Computed values

GGA-PBEsol run on HfO2 (P42/nmc), F substituting for O, under -3% of biaxial strain in the (001) plane, 12.5% F finished: lattice constant a = 3.446 Å, lattice constant c = 5.181 Å, mean distance from the doped site to its 2 nearest neighbours = 2.267 Å, change in volume per atom = -0.545 %
LDA run on cubic SnGe (F-43m, cubic) finished: density of states within about 0.4 eV of the Fermi level = 0.042 states/eV per atom, shear modulus (Hill average) = 36.84 GPa, Young's modulus (Hill average) = 90.54 GPa, elastic constant C11 = 91.53 GPa, elastic constant C12 = 37.71 GPa, elastic constant C44 = 45.46 GPa
GLLB-SC run on 3C-SiC (F-43m, cubic), (110) surface, 4.6 Å layer with hydrogen surface passivation finished: calculated band gap = 4.46 eV; vs expt.: bulk SiC (3C, F-43m): band gap 2.2 eV (298 K)
GGA-PBEsol run on trigonal LiGaS2 (P-3m1, trigonal) (remark: doubtful) finished: lowest optical phonon at the zone centre (negative if imaginary) = 160.3 cm⁻¹
r²SCAN run on TiFe, (110) film, about 8 Å thick finished: work function = 4.61 eV
GGA-PBEsol run on orthorhombic ZrNb2 (Fmmm, orthorhombic), (010) surface, t_film = 14.8 Å (remark: doubtful: it includes the strain energy of another functional's geometry) finished: surface energy = 1.93 J/m2
LDA run on rhombohedral CrBr3, freestanding sheet, 2 ML finished: largest spin moment on one atom = 3.229 μB
HSE06@PBE run on InGaAlP3 (Imm2), (010) surface, 6.0 Å film finished: ionization energy = 5.78 eV
PBEsol0 run on orthorhombic Al2AsP (Pmc21, orthorhombic) finished: calculated band gap = 3.01 eV
GGA-PBE run on hexagonal Li3P, (11-20) surface, t_film = 4.2 Å finished: ionization energy = 3.09 eV
GFN1-xTB (tight binding) run on monoclinic Al5InAs5P (Cm, monoclinic) finished: longitudinal speed of sound in a polycrystal = 4.908 km/s, transverse speed of sound in a polycrystal = 2.473 km/s, elastic Debye temperature = 293.7 K
MACE-MPA-0+D3(BJ) (machine-learned potential) run on Bi4PO4Cl (C2/m), (010) surface, 5.7 Å film finished: surface energy = 0.73 J/m2